Computed values

1. Cu in Fm$\bar{3}$m, cubic, exchange of a solute Mo atom with a neighboring Cu vacancy, jump vector (0, 0.5, 0.5) in fractional coordinates, jump length 2.53 Å: RPBE (remark: not checked against measurements; not relaxed in its magnetic state) activation barrier for the jump 0.64 eV